Q: What does rev-vdW-DF2 give for SiHCl₃* on Si-terminated t-WSi₂(112) (remark: this method missed its lab check)?
A: The energy of adsorption (negative = exothermic) is -0.40 eV and the energy of formation from HCl(g), SiH₄(g) and H₂(g) is -2.82 eV.

Task: estimate the PBE0-D3(BJ)//ωB97X-D3(BJ) result for the gas-phase ion-pair formation e⁻ + FeCpMe(CO) → FeCp(CO)⁺ + CH3⁻ + e⁻ (remark: not checked against measurements; a ground state's spin is unsure).
Answer: E_th (thermochemical, 0 K) 8.86 eV

Task: estimate the r2SCAN-D4/SMD//B3LYP-D4 with no outer waters result for the aqueous conversion of [Cu(H3SiO4)2(H2O)4] (octahedral, doublet, ligand bound by 2 O, protonated at O ×6) to [Cu(H3SiO4)2(H2O)2] (square planar, doublet, ligand bound by 2 O, protonated at O ×6) (balanced by liquid water; ligand, in any protonation state: silicate) (remark: not checked against measurements).
Answer: change in standard Gibbs free energy at 25 °C -14.6 kJ mol⁻¹

Q: What does DD-r2SCAN give for a rhodium-for-silicon substitution in beta-carborundum (lowest-energy structure taken separately for each charge) (remark: not checked against measurements)?
A: The (+/0) charge transition level above the VBM is 1.84 eV, the ∂(ε(+1/0) − E_VBM)/∂P is 6 meV/GPa and the linear pressure coefficient of E_CBM − ε(+1/0) is -8 meV/GPa.